Pt(111) slab with a p(2×2) array of O adatoms in threefold fcc positions (¼ monolayer), Ru atom (in C8H10O2Ru; bonded to 6 C, and to O of the surface) of the adsorbed product of the step Ru(dmbd)(CO)3 → Ru(dmbd)(CO)2* + CO* (dmbd = 2,3-dimethylbutadiene), adsorbate coverage of 0.94 per nm² | r²SCAN+rVV10 (remark: the program warned about the relaxation's electronic state; the product may have lower forms) | minimum bond distance r$_{min}$(Ru–C): 2.02 Å | maximum Ru–C bond length: 2.25 Å | bond length between adsorbate Ru and surface O: 2.10 Å | height above the topmost non-hydrogen atom of the adsorbate-free surface: 1.2 Å
clean Rh(111), Ru atom (bonded to 6 C, and to 4 Rh of the surface) of intact adsorbed RuCp2, adsorbate coverage of 1.01 per nm² | r²SCAN+rVV10 (remark: partly dissociated, with a bond stretched by over 18%; at best metastable, as a reacted form is lower) | minimum bond distance r$_{min}$(Ru–C): 2.16 Å | maximum Ru–C bond length: 2.27 Å | shortest Ru(adsorbate)–Rh(surface) bond length: 2.44 Å | longest Ru–Rh bond length to the surface: 3.09 Å | height above the topmost non-hydrogen atom of the adsorbate-free surface: 2.0 Å
hydroxylated m-HfO$_2$($\bar{1}$11) with terminal and bridging OH coverages of 2.3 and 2.3 nm⁻², Ru atom (in C8H10O2Ru; bonded to 6 C, and to O of the surface) of the adsorbed product of the step Ru(dmbd)(CO)3 → Ru(dmbd)(CO)2* + CO (dmbd = 2,3-dimethylbutadiene), adsorbate coverage of 0.76 per nm² | r²SCAN+rVV10 (remark: the product may have lower forms) | minimum bond distance r$_{min}$(Ru–C): 1.83 Å | maximum Ru–C bond length: 2.25 Å | bond length between adsorbate Ru and surface O: 2.23 Å | height above the topmost non-hydrogen atom of the adsorbate-free surface: 1.9 Å